formula & symmetry & functional & remark & DOS near E$_F$ (about ±0.4 eV) [states/eV per atom] \\
\hline
Sc$_3$ZrCo$_8$ & R3m, no. 160 & HSE06 & doubtful: the cells may be in different spin or electronic states, so their differences needn't come from the stated change & 0.749 \\
Zr$_3$Nb$_3$C$_2$N$_4$ & P4mm, no. 99 & r2SCAN+rVV10 & - & 0.345 \\